First-principles data

- fergusonite ytterbium tantalate (C2/c): r2SCAN meta-GGA field gradient Vzz (Ta) -24.9 ×10²¹ V/m², field gradient's asymmetry (Ta) 0.22, quadrupole coupling size (Ta) 1910 MHz, highest NQR line (Ta) 407 MHz
- Sr2PdSi (Amm2): HSE06 hybrid DFT calculated band gap 0.00 eV
- YMg3Ni2 (C2/m): r2SCAN meta-GGA field gradient Vzz (Y) -3.79 ×10²¹ V/m², field gradient's asymmetry (Y) 0.76
- hexagonal PdRhAs (P6̄2m): r2SCAN meta-GGA formation energy -0.48 eV/atom